Simulation summary

compound  theory  remark  bond dissociation enthalpy at 298 K [kJ/mol]
gas-phase reaction Ga(NEtMe) → Ga + NEtMe  CCSD(T)//PBE0-D3(BJ)  not checked against measurements  308.2